Simulation summary

Q: What does r²SCAN give for hexagonal YSc6Mg (space group P-6m2, hexagonal)?
A: The average atomic basin volume of yttrium from Bader analysis is 30.2 Å^3, the average atomic basin volume of scandium from Bader analysis is 24.8 Å^3 and the average atomic basin volume of magnesium from Bader analysis is 18.5 Å^3.

Q: What does r²SCAN give for tetragonal YCo2NiB (space group P4/mmm, tetragonal)?
A: The magnetic moment is 0.00 μB per atom.

Task: estimate the r2SCAN+U result for monoclinic Ba2CoPdO6 (space group C2/m, monoclinic).
Answer: D(EF) 0.42 per eV per atom

Q: What does r²SCAN give for rhombohedral CeCm4N5 (space group R-3m, rhombohedral)?
A: The calculated energy gap including spin-orbit interaction is 0.00 eV.